We ran GGA-PBEsol on the SnGeSi4 (0 1 0) surface [Imm2, no. 44] (4.0 Å film, hydrogen-capped) and found that its film thickness t between the outermost non-hydrogen atom centers is 2.101 Å and its minimum interatomic distance excluding H atoms is 2.336 Å.